N diffusion along the Σ11 (113)[11̄0] symmetric tilt grain boundary in fcc Rh by GGA-PBEsol (remark: the same calculation in r2SCAN missed its lab check) → Em of interstitial N along [11̄0] 1.02 eV, Em of interstitial N along [332̄] 1.10 eV
organosilicate glass (SiCOH) with CH2 as a quarter of its bridges (modelled as Si32C16O48H32), reaction Si-O + H2O → Si-OH + H-O of one molecule with one Si-O bond, at one 1.63 Å bond picked as typical, with the attacked Si bonded to 2 O and 2 C, and the leaving O to 2 Si at an angle of 145° to the bond by r²SCAN+rVV10 (remark: this method missed its lab check on reaction energies; the glass is a bond-switching model) → ΔE_rxn (vs. free molecule + empty glass, negative = favourable) 0.81 eV
tetragonal (P42/nmc) HfO2 with Ti on 6.25% of the cation sites, clamped to the polar phase's (111) plane at 0% biaxial strain, in its own lowest orientation, one quasi-random Hf30Ti2O64 cell by r²SCAN+rVV10 → average Bader charge of Ti 2.34 e, average Bader charge of Hf 2.74 e, average Bader charge of O -1.36 e
the Σ7 (0001) twist grain boundary in hcp Zr by RPBE (remark: the same calculation in r2SCAN missed its lab check) → interfacial energy of the grain boundary 0.307 J/m2
amorphous Al₂O₃ with 7.2 OH/nm², reaction O-H* + Si3H8 → O-SiH2(SiH3)* + SiH4, A = 1.11 nm² per cell by rev-vdW-DF2//r²SCAN+rVV10 (remark: not checked against measurements; one patch of a glass that a learned potential made; other bonds change too; the slab has a lower form) → energy change of reaction from isolated reactants to adsorbed products -1.54 eV, reaction energy including product desorption, relative to the separated reactants -1.23 eV, product desorption energy 0.31 eV
a single Ru adatom on W(110) with Sb in a quarter of its top layer by transition-state theory on PBEsol with r²SCAN+rVV10's prefactor (remark: not checked against measurements; the adatom is metastable, as it's lower once it enters or rearranges the surface; the adatom is partly embedded, or the surface buckles under it; the added element's arrangement is assumed) → surface-diffusion hop rate per path, second-lowest-barrier direction, 25 °C 7.3e-12 s⁻¹, surface-diffusion hop rate per path, second-lowest-barrier direction, 100 °C 4e-07 s⁻¹, surface-diffusion hop rate per path, second-lowest-barrier direction, 250 °C 0.099 s⁻¹, surface-diffusion hop rate per path, second-lowest-barrier direction, 400 °C 98 s⁻¹
hexagonal Ni₃Sn by TASK (remark: not checked against measurements) → product of bulk resistivity and electron mean free path for current along a, with constant mean free path 19.3 ×10⁻¹⁶ Ω m², c-axis ρ₀λ figure of merit in the constant-mean-free-path approximation 7.37 ×10⁻¹⁶ Ω m², product of bulk resistivity and electron mean free path, averaged over current directions, with constant mean free path 12.5 ×10⁻¹⁶ Ω m²
amorphous InGaZnO₄ with a low mass density of 5.24 g cm⁻³, O atom (bonded to 1 In, 1 Ga and 2 Zn; 2.61 Å from the defect) at an O vacancy holding one H (charge -1; as H on metal; the missing O was bonded to 2 Ga and 1 Zn; nearest metals Ga at 1.4 Å, Ga at 1.4 Å, Zn at 1.9 Å, Ga at 3.8 Å and In at 3.8 Å) by HSE06 on r²SCAN geometries (remark: such values missed their lab check; a learned potential made the glass; metals trap two of the electrons, and in HSE06 such forms are almost never as stable as charge +1) → ¹⁷O QCC (C_Q) 2.57 MHz
gas-phase reaction SiH3CH2CHCH2 → SiH3CHCHCH2 + H by RPBE//PBE0-D3(BJ) (remark: not checked against measurements) → reaction enthalpy ΔrH at T = 298 K 325.5 kJ/mol
pristine Si-terminated (001) surface of MnP-type PdSi, as-cut d12 = 0.73 Å, second layer (Pd), 1x1 surface unit cell by r2SCAN meta-GGA (remark: not checked against measurements) → interband reflection probability of electrons 0.12
Langmuir–Hinshelwood step Mo(CO)₆* + O* → Mo(CO)₅* + CO₂* on the (110) surface of Mo precovered with 9.1 O per nm², in-plane cell area 1.75 nm² by harmonic transition-state theory on rev-vdW-DF2 (remark: this method missed its lab check on clean surfaces' barriers; the barrier may be too high, as the path starts above the reactants' lowest state; the saddle has no imaginary mode on a rigid slab; may be too fast, as any rise to the separated fragments isn't counted) → log10 of the forward rate constant in site⁻¹ s⁻¹ at 200 °C and unit coverages -13.8, log10 of the forward rate constant in site⁻¹ s⁻¹ at 300 °C and unit coverages -9.3, log10 of the forward rate constant in site⁻¹ s⁻¹ at 400 °C and unit coverages -6.2
gas-phase dissociative ionization e⁻ + ZrF2(NMe2)2 → ZrF2(NMe2) + NMe2⁺ + 2 e⁻ by B2GP-PLYP-D3(BJ)//ωB97X-D3(BJ) (remark: not checked against measurements; a ground state's spin is unsure; the ion is taken intact, though it has a lower isomer) → minimum energy thermochemically required for the reaction at 0 K 12.65 eV
SiO2 on Si(001) (model 2), O atom (bonded to 2 Si at 1.66 to 1.69 Å with an angle of 137°; 1.7 Å from the defect's centre; 1.3 Å into the Si from the interface) at a Si dangling bond (backed by two O and one Si) (charge +1; at the interface) in a stack by HSE06 ΔSCF (remark: atoms' shifts narrowly missed their lab check; one small model of the interface; the defect has rebonded away from its first site; includes this model's interface dipole) → core-level shift (CLS) of O 1s from its mean binding energy inside the pristine (defect-free) amorphous SiO₂ -0.80 eV
the gas-phase reaction SiF3(hfac) → SiF3 + hfac, hfac: hexafluoroacetylacetonato by ωB97M-V//PBE0-D3(BJ) (remark: not checked against measurements) → bond dissociation enthalpy, ΔH_298 457.1 kJ/mol, reaction Gibbs free energy at 298 K and 1 bar 394 kJ/mol, reaction Gibbs free energy at 500 K and 1 bar 350 kJ/mol, reaction Gibbs free energy at 700 K and 1 bar 306 kJ/mol
reaction cyclo[CH2CH2CHCHCH]* → CpH* + H* on Si/Ti-terminated C54-TiSi2(131) (axes a < b < c) by RPBE//rev-vdW-DF2 → reaction barrier measured from the adsorbed reactant 0.56 eV
Si(110) with a monolayer of H (one on each outermost Si atom), etch step (*Si)(*SiH)2SiF + H2O(g) → (*SiH)2SiF(OH) + *SiH (H2O breaking the Si-Si back bond), simulation cell of 1.25 nm² by transition-state theory on r²SCAN+rVV10 (remark: this method missed its lab check on barriers; a higher saddle may lie on the way) → log10 of the reaction rate per free site in s⁻¹ from the gas phase at 1 Torr and 25 °C -15.5, log10 of the reaction rate per free site in s⁻¹ from the gas phase at 1 Torr and 250 °C -7.8, log10 of the reaction rate per free site in s⁻¹ from the gas phase at 1 Torr and 600 °C -3.6, decadic logarithm of the barrier-crossing rate constant in s⁻¹ from the adsorbed state at 25 °C -10.1, decadic logarithm of the barrier-crossing rate constant in s⁻¹ from the adsorbed state at 250 °C -1.2
gas-phase dissociation HfCp(OMe)2 → Hf(OMe)2 + Cp by B2GP-PLYP-D3(BJ)//ωB97X-D3(BJ) (remark: not checked against measurements) → ΔE_diss(0 K) 4.23 eV
gas-phase reaction Nb(NMe2)5 + H2 → NbH(NMe2)4 + HNMe2 by PBE0-D3(BJ) → magnitude of the imaginary frequency at the transition state 1090 cm⁻¹, transition-state H-H bond length (bond being broken) 0.958 Å, internuclear distance of the partially broken Nb-N bond in the activated complex 2.237 Å, dTS(N-H), forming bond 1.438 Å, dTS(Nb-H), forming bond 2.068 Å
reaction Ni(tmeda)Cl2(g) + 5 SiH2I2(g) → NiSi2(s) + tmeda(g) + 1/2 SiCl4(g) + 5/2 SiI4(g) + 5 H2(g), tmeda: tetramethylethylenediamine by optB88-vdW//rev-vdW-DF2 (remark: this method missed its lab check, putting depositions too far uphill) → ΔE_rxn (electronic) -1.93 eV, ΔrG at 200 °C, pi = 1 bar for every gas -3.41 eV, ΔrG at 300 °C, pi = 1 bar for every gas -3.67 eV, ΔrG at 400 °C, pi = 1 bar for every gas -3.94 eV
a-SiO₂ with 1.4 free OH/nm², reaction Si* + Hdmae(g) → Si(dmae)* + H* (on O) (dmae = 2-dimethylaminoethoxide) at a top Si atom (originally bonded to 4 O), surface area of 1.45 nm² per cell by rev-vdW-DF2//r²SCAN+rVV10 (remark: not checked against measurements; one patch of a glass that a learned potential made; the site is in a strained three-membered ring; the surface is metastable, as it has a lower form) → reaction energy of the ligand's uptake -2.77 eV
2H-WS2 (P63/mmc), Mn on W's site by r²SCAN+rVV10 → r_min(Mn–S), charge state q = 0 2.29 Å, Mn off-site displacement, q = 0 0.12 Å, r_min(Mn–S), charge state q = -1 2.30 Å, Mn off-site displacement, q = -1 0.12 Å, r_min(Mn–S), charge state q = -2 2.27 Å, Mn off-site displacement, q = -2 0.24 Å
ruthenium (P6₃/mmc), Al randomly substituted for Ru, defect-to-lattice-site ratio 12.0:100 by LDA on PBEsol geometries → electronic density of states at the Fermi energy, N(EF) 0.85 states/(eV atom)
N on O's site in amorphous In-Ga oxide (In:Ga = 1:1), at an O site originally bonded to Ga at 1.88 Å, Ga at 1.93 Å, In at 2.17 Å, Fermi level at the conduction band minimum, against ½N2 and ½O2 by HISS (remark: a learned potential made the glass; not checked against measurements, and a related check on crystals missed; a single hole may be bound too weakly; one site in one model) → ΔEf (charge 0) 5.07 eV
ordered In₀.₇₅Al₀.₂₅As (P4̄3m), substitutional P impurity at the In site, ordered alloy by DD-RSH-CAM → FWHM at 300 K of the luminescence from hole capture by a centre of charge +1 0.27 eV